Calculated properties

(Be, Sn)-codoped w-AlN with Be on 8.33% and Sn on 8.33% of cation sites, zero pressure, one Al40Be4Sn4N48 SQS by r²SCAN+rVV10 => longitudinal sound speed along c at open circuit 10.12 km/s
cubic TaC [Fm-3m], randomly distributed Ru_Ta substitutional defects, 12.0 defects per 100 lattice sites, i.e. 24% of the Ta sublattice by DFT-PBEsol => density 13.5 g/cm³, volume change from the perfect crystal with as many sites (uncertain by 0.5 points or more) -2.1 %